Simulation summary

We ran HSE06 on r²SCAN geometries on an In atom (neighbours O at 2.13, 2.14, 2.15 and 2.33 Å; nearest metal Ga at 3.05 Å; 3.02 Å from the defect) with the most spin in its sphere at an O vacancy holding two H (charge +1; as one H on metal and a hydroxyl; the missing O was bonded to 1 In, 1 Ga and 1 Zn; nearest metals Ga at 1.7 Å, Zn at 2.0 Å, Zn at 2.9 Å, In at 3.0 Å and In at 3.6 Å) in amorphous InGaZnO4 of low density (5.24 g/cm³) (remark: a learned potential made the glass) and found that its l = 0 component of the spin population in the atom's PAW augmentation sphere is 0.194 electrons, its p component of the local spin magnetization in the PAW sphere is 0.063 electrons and its d-projected spin population within the atomic PAW sphere is 0.004 electrons.